At the HSE level, monoclinic CdCu2S2Se2Sn in C2 shows an energy of formation of -0.5 eV/atom.

At the r²SCAN level, monoclinic Ca3GeS4Y2 in C2/m shows an energy of formation of -2.1 eV/atom.

At the HSE level, tetragonal CaK4O14Si4U in P-4n2 shows an energy of formation of -2.8 eV/atom.

According to r²SCAN, Ba4ZrSe6 in R-3c has an energy of formation of -2.2 eV/atom.